First-principles data

[DFT-r2SCAN] monoclinic Mg13Rh (space group C2/m): ε_1 at 633 nm = -26, imaginary dielectric function ε_2(633 nm) = 21
[DFT-r2SCAN] Fe4Al2C (space group I41/amd): absorptive part of the interband relative permittivity at 3 eV = 14, absorptive part of the interband relative permittivity at 5 eV = 10